r²SCAN+U gives PbFe3(PO4)(SO4)(OH)6 in R3m (absolute temperature 300 K) a lattice thermal conductivity within one 100 nm grain (a) of 1.1 W/(m K), a lattice thermal conductivity within one 100 nm grain (b) of 1.1 W/(m K) and a lattice thermal conductivity within one 100 nm grain (c) of 0.92 W/(m K).
r²SCAN+U predicts that NiFeGaO4 in Imma (remark: without LO-TO splitting) has a highest zone-center phonon frequency of 715 cm-1.